First-principles data

DFT (LDA) predicts that a neutral S vacancy (next to 2 Cu and 1 S) in AgCuS6 (P-1) (32-atom cell, from the pure elements) (remark: doubtful: it includes the strain energy of another functional's geometry) has an energy of formation of 0.74 eV.
r²SCAN+D3(BJ) gives a neutral Al vacancy (V(Al)) (site 2 of 2) in orthorhombic In3Al3B2N8 (Cmm2) (pure-element reservoirs, 32-atom supercell) (remark: doubtful: it includes the strain energy of another functional's geometry) an energy of formation of 7.75 eV.
TM predicts that a neutral Te vacancy (V(Te)) (3-fold site) in triclinic Ag2Te2Se (P-1) (pure-element reservoirs, 30-atom supercell) (remark: doubtful: it includes the strain energy of another functional's geometry) has an energy of formation of 0.87 eV.
DFT (LDA) gives a neutral Ga antisite on the P site (Ga(P)) in tetragonal Ga7P2As5 (I-4m2) (pure-element reservoirs, 28-atom supercell) (remark: doubtful: it includes the strain energy of another functional's geometry) an energy of formation of 2.10 eV.
hybrid DFT (HSE06) gives a neutral Pb vacancy (V(Pb)) in cubic LiZrRhPb (F-43m) (pure-element reservoirs, 32-atom supercell) (remark: doubtful: it includes the strain energy of another functional's geometry) an energy of formation of 4.60 eV.
vdW-DF-cx gives a neutral Se vacancy (V(Se)) (4-fold site) in monoclinic RbKSe5 (Cm) (pure-element reservoirs, 28-atom supercell) (remark: doubtful: it includes the strain energy of another functional's geometry) an energy of formation of 1.25 eV.
PET-MAD-S 1.6 (machine-learned potential) predicts that a neutral Te self-interstitial (Te(i)) in trigonal BeZnTe2 (P3m1) (pure-element reservoirs, 36-atom supercell) (remark: doubtful) has an energy of formation of 2.59 eV.
DFT (r2SCAN) gives a neutral interstitial H atom (H(i)) in monoclinic TiTa2VSi8 (C2) (pure-element reservoirs, 36-atom supercell) an energy of formation of 1.43 eV.
vdW-DF-C09 predicts that a neutral Ir self-interstitial (Ir(i)) in tetragonal CaTi2Ir2 (I4/mmm) (pure-element reservoirs, 25-atom supercell) (remark: doubtful: it includes the strain energy of another functional's geometry) has an energy of formation of 0.81 eV.
MS-B86bl gives a neutral Y self-interstitial (Y(i)) in rhombohedral Y8CSe3S4 (R-3m) (pure-element reservoirs, 32-atom supercell) (remark: doubtful: it includes the strain energy of another functional's geometry) an energy of formation of 5.11 eV.
hybrid DFT (HSE06) predicts that a neutral As antisite on the P site (As(P)) (site 2 of 2) in monoclinic ordered InP0.5As0.5 (Cc) (pure-element reservoirs, 32-atom supercell) (remark: doubtful: it includes the strain energy of another functional's geometry) has an energy of formation of -0.04 eV.
optB88-vdW gives a neutral Zn antisite on the La site (Zn(La)) (12-fold site) in tetragonal La3ScZn4 (P4/mmm) (pure-element reservoirs, 32-atom supercell) (remark: doubtful: it includes the strain energy of another functional's geometry) an energy of formation of 0.64 eV.
MACE-MPA-0 (machine-learned potential) predicts that a neutral N vacancy (V(N)) in hexagonal ZrMo2N3 (P63/mcm) (pure-element reservoirs, 36-atom supercell) has an energy of formation of 1.76 eV.
MS-B86bl gives a neutral Ga self-interstitial (Ga(i)) in monoclinic Ga6NAs4Sb (Cm) (pure-element reservoirs, 36-atom supercell) (remark: doubtful: it includes the strain energy of another functional's geometry) an energy of formation of 0.78 eV.
PET-OMat-S (machine-learned potential) predicts that a neutral Mn vacancy (V(Mn)) in tetragonal YMn4Al8 (I4/mmm) (pure-element reservoirs, 26-atom supercell) has an energy of formation of 1.68 eV.
DFT (r2SCAN) gives a neutral O interstitial in Y2Fe3Al (R-3m) (24-atom cell, from the pure elements) an energy of formation of -3.56 eV.
MACE-MPA-0 (machine-learned potential) predicts that a neutral P vacancy (V(P)) (6-fold site) in hexagonal ScNi6P4 (P-6m2) (pure-element reservoirs, 33-atom supercell) has an energy of formation of 1.35 eV.
MS1 gives a neutral Nb vacancy (V(Nb)) (next to 6 Se) in trigonal NbWS2Se2 (P3m1) (pure-element reservoirs, 48-atom supercell) (remark: doubtful: it includes the strain energy of another functional's geometry) an energy of formation of 3.93 eV.
PET-OMat-S (machine-learned potential) gives a neutral Cu vacancy in BaIrRhCu (R3m) (32-atom cell, from the pure elements) an energy of formation of 1.02 eV.
mBEEF gives a neutral interstitial Ne atom (Ne(i)) in trigonal Pd2SnSe3 (P-3) (pure-element reservoirs, 36-atom supercell) (remark: doubtful: it includes the strain energy of another functional's geometry) an energy of formation of 1.55 eV.
WC predicts that a neutral Ga vacancy (V(Ga)) (next to 4 Sb) in tetragonal In2Ga3As3Sb2 (I-4m2) (pure-element reservoirs, 30-atom supercell) (remark: doubtful: it includes the strain energy of another functional's geometry) has an energy of formation of 2.16 eV.
DFT (r2SCAN) predicts that a neutral Al vacancy (V(Al)) in L12 PuAl3 (Pu-rich limit, 32-atom supercell) (remark: not the ground state; doubtful: it includes the strain energy of another functional's geometry) has an energy of formation of 0.61 eV.
optB88-vdW predicts that a neutral interstitial H atom (H(i)) in trigonal Hf6CN (P-31c) (pure-element reservoirs, 32-atom supercell) (remark: doubtful: it includes the strain energy of another functional's geometry) has an energy of formation of -0.70 eV.
DFT (r2SCAN) gives a neutral Sc antisite on the Cu site (Sc(Cu)) (site 1 of 2) in tetragonal Y5ScCu4 (P4/mmm) (pure-element reservoirs, 40-atom supercell) an energy of formation of 1.63 eV.